Formula & Case & Functional & Remark & Result \\
\hline
freestanding (110)-oriented tetragonal HfO$_2$ (P42/nmc) thin film with a thickness of 6 cation layers & top and bottom surfaces each with 1 × (3 O removed, 2 N put in their place) per 26 Å² in-plane cell, indices in the 3.6 × 3.6 × 5.2 Å basis & one-shot HSE06 on r2SCAN+rVV10 orbitals and geometries & not checked against measurements; it may have no barrier to the lower form; only metastable; the k-mesh can miss a band edge & ionisation energy (mean of both faces) 7.55 eV; electron affinity (mean of both faces) 3.27 eV; theoretical band gap (counting any surface states) 4.28 eV \\
substrate-free Hf$_{0.5}$Zr$_{0.5}$O$_2$ film 8 cation layers thick, cut parallel to the (-101) plane of the monoclinic P21/c crystal & Hf and Zr planes interleaved one by one, -3% applied biaxial strain, both faces bare & HSE06 on r2SCAN+rVV10 geometries & this method missed its lab check; the k-mesh can miss a band edge & ionisation energy (from the bulk band edge, mean of both faces) 7.56 eV \\
substrate-free ZrO$_2$ film 5 cation layers thick, cut parallel to the (111) plane of the monoclinic P21/c crystal & pristine surface, (1×2) cell & r2SCAN+rVV10 & the same calculation in HSE06 missed its lab check; the k-mesh can miss a band edge & ionisation energy (from the bulk band edge, mean of both faces) 7.20 eV \\